When Pd substituting for one Si atom at a depth of 1.6 Å in Ni/Si-terminated NiSi(010) (axes b < a < c) is calculated with r2SCAN+rVV10 on rescaled rev-vdW-DF2 geometries (remark: the same calculation in rev-vdW-DF2 missed its lab check on pure metals; a host atom moved far off its site), the substitutional formation energy E_form (Pd supplied by solid palladium, Si removed to solid silicon) is 0.80 eV and the impurity segregation energy, E(this site) − E(same site type 5.0 Å deep) is -0.77 eV.
When Sb_Al in RuAl(110) (Al/Ru-terminated, site depth 4.2 Å) is calculated with RPBE on rescaled rev-vdW-DF2 geometries (remark: the same calculation in rev-vdW-DF2 missed its lab check on pure metals), the substitution energy of Sb for Al (Sb referenced to gas-phase SbH3 minus 3/2 H2, Al to solid Al) is 0.11 eV.
We ran rev-vdW-DF2 on Ti_Mo in MoSi2(110) (tetragonal, Mo/Si termination, site depth 4.6 Å) (remark: this method missed its lab check on pure metals) and found that its substitutional formation energy E_form (Ti supplied by solid titanium, Mo removed to solid molybdenum) is 0.25 eV.
When a single Zn_N substitution in the top atomic plane of the N-terminated (10-11) surface of ε-TaN (Zn relaxes off the site) is calculated with BEEF-vdW on rescaled rev-vdW-DF2 geometries (remark: the same calculation in rev-vdW-DF2 missed its lab check on pure metals; metastable, as the impurity lies lower away from the site), the replacement energy of N by Zn, with solid Zn as the Zn source and gaseous NH3 minus 3/2 H2 as the N reservoir is 1.82 eV and the impurity segregation energy, E(this site) − E(same site type 4.8 Å deep) is -5.46 eV.
When S substituting for one Ti atom at a depth of 0.2 Å in Si/Ti-terminated Ti5Si3(0001) (S relaxes off the site) is calculated with RPBE on rescaled rev-vdW-DF2 geometries (remark: the same calculation in rev-vdW-DF2 missed its lab check on pure metals), the substitution energy of S for Ti (S referenced to gas-phase H2S minus H2, Ti to solid Ti) is -0.46 eV and the impurity segregation energy, E(this site) − E(same site type 5.1 Å deep) is -1.31 eV.
When Ir in place of one Ru atom 2.3 Å below the stepped Ru(10-15) surface is calculated with r2SCAN+rVV10 on rescaled rev-vdW-DF2 geometries (remark: the same calculation in rev-vdW-DF2 missed its lab check on pure metals), the substitutional formation energy E_form (Ir supplied by solid iridium, Ru removed to solid ruthenium) is -0.10 eV and the impurity segregation energy, E(this site) − E(same site type 3.9 Å deep) is 0.12 eV.
When Nb substituting for one Si atom at a depth of 0.5 Å in Si/Ti-terminated C54-TiSi2(131) (axes a < b < c) is calculated with rev-vdW-DF2 (remark: this method missed its lab check on pure metals), the substitutional formation energy E_form (Nb supplied by solid niobium, Si removed to solid silicon) is 0.37 eV and the impurity segregation energy, E(this site) − E(same site type 4.6 Å deep) is -1.07 eV.
We ran BEEF-vdW on rescaled rev-vdW-DF2 geometries on Mg in place of one Ti atom 0.8 Å below the Si/Ti-terminated TiSi(210) surface (axes b < c < a) (remark: the same calculation in rev-vdW-DF2 missed its lab check on pure metals) and found that its substitutional formation energy E_form (Mg supplied by solid magnesium, Ti removed to solid titanium) is 1.42 eV and its impurity segregation energy, E(this site) − E(same site type 5.1 Å deep) is -0.93 eV.